α-cristobalite SiO2(101) surface with 4.9 single silanol groups per nm², C atom (in C13H17HfO; bonded to 3 C and Hf; one of 2 alike) of the adsorbed product of the step O-H* + Hf(MeCp)2Me(OMe) → O-Hf(MeCp)2(OMe)* + CH4, coverage 0.61 × 10¹⁴ cm⁻² / PBEsol ΔSCF on r2SCAN+rVV10 geometries (remark: not checked against measurements; the product may have lower forms) / core-level C 1s binding-energy shift (relative to C bonded to 3 C and Hf in gaseous Hf(MeCp)2Me(OMe)): 0.25 eV
clean (100) surface of germanium with p(2×2) ordering of buckled dimers, C atom (bonded to H and 2 C; one of 5 alike) of intact adsorbed aniline, coverage 0.78 × 10¹⁴ cm⁻² / HSE06 ΔSCF on r2SCAN+rVV10 geometries (remark: not checked against measurements; less sure, as electrons probably drifted into a level that the hole pulls down) / core-level C 1s binding-energy shift (relative to C bonded to H and 2 C in gaseous aniline, 1.39 and 1.39 Å from its heavy neighbours): -0.14 eV
bare TiN(100), C atom (in C5H5; bonded to H and 2 C; one of 3 alike) of the adsorbed product of the step RuCp2 → Ru(C5H5)* + C5H5*, coverage 0.86 per nm² / r2SCAN ΔSCF on r2SCAN+rVV10 geometries (remark: not checked against measurements; the product may have lower forms) / ΔBE(C 1s) vs. C bonded to H, 2 C and Ru in RuCp2(g) after adding Φ of the adsorbate-free surface: -2.87 eV / initial-state part of the C 1s shift (relative to C bonded to H, 2 C and Ru in gaseous RuCp2, after adding the adsorbate-free surface's work function): -0.96 eV / final-state (screening) part of the C 1s shift (relative to C bonded to H, 2 C and Ru in gaseous RuCp2, after adding the adsorbate-free surface's work function): -1.91 eV
4H-SiC(1-100) with an overlayer of SiO2, C atom (bonded to 3 Si at 1.78 to 1.81 Å; 1.9 Å from the defect's centre; 1.2 Å into the 4H-SiC from the interface) at interstitial H (charge -1; 0.6 Å into the amorphous SiO2 from the interface) in a stack / HSE06 ΔSCF (remark: atoms' shifts narrowly missed their lab check; one small model of the interface; the H stays a proton, with its electrons on the stack's own atoms) / C 1s CLS vs. the mean BE inside defect-free 4H-SiC: -2.06 eV